tetragonal In2SbP (P-4m2); DFT (PBE); wavenumber of the lowest-lying optical phonon at the Brillouin zone centre (negative if imaginary): 48.90 cm-1
ZrTaSi4 (Amm2); SevenNet-0 (machine-learned potential); wavenumber of the lowest-lying optical phonon at the Brillouin zone centre (negative if imaginary): 89.90 cm-1